According to HSE06 ΔSCF on r2SCAN+rVV10 geometries, a surface As atom (bonded to 2 Ga and As; 0.2 Å below the adsorbate-free surface's top heavy atom) beside reacted SiMe3(NMe2) (turned into C5H16NSi (with H from the slab, with no bond to the surface)) on GaAs(100)-(2×2), ending in As dimers with one H each (adsorbate coverage of 0.78 per nm²) (remark: its lab check passed, but had no case like this; its calibration, in a metal, may not carry over; other products may be lower) has a binding energy Eb of the arsenic 3d5/2 level with respect to the vacuum level of the surface without adsorbates (calibrated to one measured line) of 45.32 eV.